Simulation summary

According to r²SCAN with semicore states, a Ga atom (bonded to 5 O at 1.90 to 2.19 Å) in Ga₂O₃ (amorphous) (non-defective cell, melt-quench realization 7) (remark: such values missed their lab check; a learned potential made the glass) has a C_Q(⁷¹Ga) of 6.4 MHz.

According to LAK on r²SCAN geometries, a Ga atom (bonded to 4 O; 2.60 Å from the defect) at interstitial H (charge +1; as a hydroxyl; nearest metals Ga at 2.3 Å, In at 2.5 Å, In at 2.5 Å, Ga at 2.6 Å and Ga at 2.8 Å) in a-In–Ga–Zn–O with cation ratio In:Ga:Zn = 1:4:1 (remark: such values missed their lab check; a learned potential made the glass) has a C_Q(⁷¹Ga) of -8.4 MHz.